Computed values

| Crystal | Symmetry | Case | Theory | Remark | Result |
|---|---|---|---|---|---|
| AlN | P63mc, hexagonal | substitutional P on the N site at a pure-screw threading dislocation (b = c), Burgers vector [0001], line along [0001], lowest core structure found, one defect per 10.0 Å of line | HSE06 on r2SCAN geometries | the same calculation in r2SCAN missed its lab check in Si; the core shifts or is rebuilt, so it depends on the defects' spacing | binding energy to the dislocation (positive if they attract, Fermi level 1.8 eV above the valence band) 6.11 eV; binding energy to the dislocation (positive if they attract, Fermi level 3.94 eV above the valence band) 4.44 eV |
| Si-I | - | As–N complex (As_Si–N_i), net spin 0 μB at charge +2 and 1 μB at charge +1 | HISS | one charge is never the lowest (negative U); the pair isn't bound at some charges | mass-weighted displacement ΔQ between the charge states (+2/+1) 1.43 amu^½ Å; largest displacement of an atom between the charge states (+2/+1) 0.23 Å |
| the gas-phase abstraction Ta(CH3)3Cl2 + H → Ta(CH2)(CH3)2Cl2 + H2 | - | - | PW6B95-D3(BJ)//ωB97X-D3(BJ) | the same calculation in ωB97M-V missed its lab check on transition metals' reaction enthalpies | reaction enthalpy at 298 K -29.7 kJ/mol |
| rutile TiO2 | P42/mnm, tetragonal | substitutional Re impurity at the Ti site (Re_Ti), net spin 0 μB at charge +3 and 1 μB at charge +2 | DFT-HSE06 | depends on the cell's size; such values missed their lab check | relaxation energy (charge +3, from the geometry of charge +2) 1.01 eV; Huang Rhys factor (charge +3, from the geometry of charge +2) 19; effective phonon energy (charge +3, along the +3/+2 configuration coordinate) 47 meV; relaxation energy (charge +2, from the geometry of charge +3) 0.97 eV; Huang Rhys factor (charge +2, from the geometry of charge +3) 19; effective phonon energy (charge +2, along the +3/+2 configuration coordinate) 43 meV |
| near-interface oxygen vacancy in the Al2O3/As-terminated In0.5Ga0.5As(001) stack | - | 2.8 Å into the amorphous Al2O3 from interface 1, the upper As-terminated (001) face of In0.5Ga0.5As against Al2O3, total charge 0, reaction: the O vacancy + H2 → 2 H on its cations | DFT-r2SCAN | one path at one site in one model; not checked against measurements | forward barrier 0.95 eV; reverse barrier 1.74 eV; reaction energy (final less initial state) -0.79 eV |
| cubic diamond (C) | - | substitutional Nb (Nb_C), charge -1, spin 1, about Td symmetry, nucleus: C with 3 C at 1.49 Å and 1 Nb at 1.90 Å, 1.9 Å from the atom with the most spin, mean of 4 alike | DFT-HSE06 | - | principal ¹³C hyperfine value (smallest in size) -11.2 MHz; principal ¹³C hyperfine value (middle in size) -12.0 MHz; principal ¹³C hyperfine value (largest in size) -12.0 MHz; core-polarization part of the isotropic ¹³C hyperfine coupling 2.38 MHz |
| SiH2I adsorbed on Si-terminated NbSi2(10-12) precovered with 16.9 Nb per nm² | - | 1.53 nm² cell | optB88-vdW//rev-vdW-DF2 | the same calculation in rev-vdW-DF2 missed its lab check on clean surfaces; an adsorbed state may be short-lived; the layer has a lower arrangement that the search missed; the layer is metastable | formation energy (against SiH4(g), HI(g) and H2(g)) -2.96 eV |
| breaking of the germanium–oxygen bond of Ge(OH)3-OSiH3, a cluster mimicking the oxide formed from SiGe, by the F⁻ ion in water | - | 1 further explicit water, etchant at 1 mol/L, associative path | ωB97M-V/SMD//B3LYP-D4 | this method missed its lab check; with so few waters the separated reactants lie too high, so the etchant seems too reactive | electronic energy of the reactant complex relative to the separated reactants -64.1 kJ/mol; electronic energy of the first transition state relative to the separated reactants (Ge-F forms) -63.8 kJ/mol; electronic energy of the intermediate relative to the separated reactants (adduct) -93.7 kJ/mol; electronic energy of the second transition state relative to the separated reactants (Ge-O breaks) -33.5 kJ/mol; electronic energy of the product complex relative to the separated reactants -81.1 kJ/mol |